Simulation summary

InAlS3 (space group R32, #155) by PET-OMAD-S (machine-learned potential) => bulk elastic modulus 89 GPa
Ra2SrSeS2 (space group C2/c, #15) by PET-MAD-S 1.6+D3(BJ) (machine-learned potential) => bulk elastic modulus 47 GPa
Fe2RuGa3 (space group P4/mmm, #123) by PBEsol => bulk elastic modulus 194 GPa
Li2MgI4 (space group C2/m, #12) by PBEsol => bulk elastic modulus 15 GPa
SrMgMnPt2 (space group I-4m2, #119) by PET-OMat-S (machine-learned potential) (remark: not the ground state) => bulk elastic modulus 79 GPa
ordered BaSrTiTe3.5Se0.5 (space group P1, #1) by PET-OMat-S (machine-learned potential) => bulk elastic modulus 21 GPa
ZrTiNSe (space group P-6m2, #187) by MACE-MPA-0 (machine-learned potential) => bulk elastic modulus 143 GPa
NaSbS2 (space group R3m) by PET-OMAD-S (machine-learned potential) => bulk elastic modulus 43 GPa
NiCo3GeSi3 (space group R3, #146) by PBEsol => bulk elastic modulus 218 GPa
CaSn2S3 (space group P-3m1) by PET-MAD-S 1.6 (machine-learned potential) => bulk elastic modulus 59 GPa
Hf5Mg (space group P4/mmm, #123) by PBEsol => bulk elastic modulus 82 GPa
BaInBi (space group P3m1, #156) by PBEsol => bulk elastic modulus 31 GPa
HfTiPd (space group P4/nmm) by HSE06 => bulk elastic modulus 147 GPa
SrPdSb (space group P-6m2, #187) by LDA => bulk elastic modulus 62 GPa
Ge7C (space group Pm, #6) by LDA => bulk elastic modulus 87 GPa
TaV2W3C3 (space group P3m1, #156) by PBEsol => bulk elastic modulus 287 GPa